[r²SCAN] amorphous InGaZnO4, Zn atom (bonded to 4 O; 3.60 Å from the defect) at interstitial H (charge +1; as a hydroxyl; nearest metals Ga at 2.5 Å, Zn at 2.5 Å, Zn at 2.5 Å, Zn at 2.6 Å and Ga at 3.0 Å) (remark: such values missed their lab check; a learned potential made the glass): ⁶⁷Zn quadrupolar coupling constant C_Q = 24.8 MHz, EFG tensor asymmetry = 0.10
[r2SCAN+rVV10] a-SiO2 with 4.1 surface OH sites per nm², band of the bend of CH bonded to two C and Hf (mixed with the C-C stretch of CH bonded to two C and Hf; the highest in wavenumber of 6 such; 2 modes per cell) at the reacting site after the step O-H* + O-Hf(C5H5)(NMe2)2* → (O)2Hf(C5H5)(NMe2)* + HNMe2 (earlier: HfCp(NMe2)3 binds at O-H and loses NMe2 as HNMe2), lateral cell size 1.5 nm² (remark: such values missed their lab check in r2SCAN+rVV10; one small patch, and a learned potential made the glass; the product may have lower forms): intensity-weighted mean harmonic frequency = 1465 cm-1, harmonic frequency of the deuterated isotopologue (D replacing H) = 1350 cm-1
[RPBE on rescaled r2SCAN geometries] hexagonal ruthenium (Ru) (P63/mmc, no. 194), suspended 1.22 nm diameter [0001]-oriented nanowire, periodic cell containing 37 atoms (remark: functionals differ widely on its moments): N(E_F) = 1.47 states/(eV atom)
[harmonic transition-state theory on r2SCAN+rVV10//rev-vdW-DF2] CH3I(a) → CH3(a) + I(a) on the Mo(110) facet (remark: the same calculation in rev-vdW-DF2 missed its lab check on barriers): log10(k_1/s⁻¹), forward step, T = 200 °C = 10.8, log10(k_1/s⁻¹), forward step, T = 300 °C = 11.2, log10(k_1/s⁻¹), forward step, T = 400 °C = 11.5, log10 of the reverse rate coefficient in s⁻¹ per surface site at 300 °C, for unit coverages of the reacting species = -9.8, log10 of the reactive uptake coefficient per gas-surface collision at T = 300 °C = 0.0
[rev-vdW-DF2] clean monoclinic HfO2(-111), ordered monolayer of the carboxylic acid C19H38O2 (R-COOH → RCOO* + H*, R = octadecyl, H* on a surface anion), molecular coverage 4.58 nm⁻², 2 per periodic cell (remark: not checked against measurements): grafting energy per molecule from the vapour onto the ungrafted surface (favourable when negative) = -3.48 eV, grafting energy per unit area from the vapour onto the ungrafted surface (negative = favourable) = -15.9 eV/nm²